First-principles data

| crystal | case | theory | remark | barrier to hop into a neighbouring W vacancy [eV] |
|---|---|---|---|---|
| Pt atom occupying an W site in amorphous W36Si14N50 | mean over sites | PBEsol on r2SCAN geometries | not checked against measurements; a learned potential made the glass; other atoms move most in some hops; some hops don't start from their lowest state; only 2 sites gave a value; sites were chosen for an easy hop of the host's atom | 1.19 |